Calculated properties

## Pb2SnSSe2 (P-3m1)
MACE-MPA-0 (machine-learned potential) results
remark: without LO-TO splitting
highest-frequency Γ mode without LO–TO splitting: 205 cm⁻¹

## manganese osmium silicide (Mn4OsSi) (P2/m)
HSEsol results
calculated energy gap: 0.0 eV

## HfGeO4(100) surface (P-421m), 9.2 Å thick film
HSE results
calculated minimum direct energy gap: 4.869 eV

## SrH2PbO2Br2 (Cm)
GGA-PBEsol results
effective mass of electrons: 0.53 m₀